Calculated properties

Within DFT (r2SCAN), Ca6PAsCl6 in P4/mmm (remark: doubtful: it includes the strain energy of another functional's geometry) is found to have a formation energy per atom of -2.30 eV per atom.
NbRu3O8 in Cmmm was studied in SevenNet-l3i5 (machine-learned potential), where its Voigt–Reuss–Hill shear modulus equals 63.68 GPa and its Hill Young's modulus EH equals 176.1 GPa.
NbW3S7Se in Pm (+1% (001) biaxial strain) was studied in DFT-LDA, where its energy relative to the unstrained structure equals 3.144 meV per atom and its average in-plane stress (σxx + σyy)/2 (tensile > 0) equals 2.830 GPa.
Experiment gives Sn (I41/amd) a bulk modulus of 54.2 GPa. Within AM05, hexagonal diamond tin in P63/mmc is found to have a bulk elastic modulus of 41 GPa.